Crystal  Space group  Theory  Result
KY2AgO4  P-3m1  DFT (r2SCAN)  atomic volume 16 Å^3/atom
(110) orthorhombic PtTiO4 surface  No. 65  r2SCAN+U  surface energy 1.6 J m⁻²
(331) cubic NbTc2Ge surface  No. 225  DFT (r2SCAN)  surface energy 2.5 J m⁻²
tetragonal LiLuF4  No. 88  DFT (r2SCAN)  ε_inf 2.28; lowest Γ-point optical vibrational wavenumber 129 cm⁻¹; highest zone-centre phonon wavenumber with the longitudinal-optical (LO) correction 585 cm⁻¹
hexagonal V2WC3  No. 194  DFT (r2SCAN)  G 261 GPa; Young's modulus of elasticity 625 GPa
rhombohedral SrMn(CO3)2  No. 167  r2SCAN+U, with HSE06's ε∞  highest zone-centre phonon wavenumber with the longitudinal-optical (LO) correction 1562 cm⁻¹; dielectric factor 1/ε∞ − 1/ε0 in the Fröhlich coupling 0.265
tetragonal MgTiN2  No. 122  r2SCAN+rVV10  density 3.35 g cm⁻³; energy above the lowest-energy combination of other phases 149 meV per atom; E_coh 5.56 eV atom⁻¹
tetragonal YSbTe4  No. 129  DFT (r2SCAN)  majority-minus-minority spin polarisation of the current 0.00 %; lowest intraband plasma frequency over all polarization directions 0.52 eV; largest principal plasma frequency 8.25 eV; bulk resistivity times mean free path, ρ_0λ 15.3 10⁻¹⁶ Ω m²; product of bulk resistivity and mean free path along the most favourable axis 10.3 10⁻¹⁶ Ω m²; root-mean-square band velocity at E_F 13.82 10⁵ m/s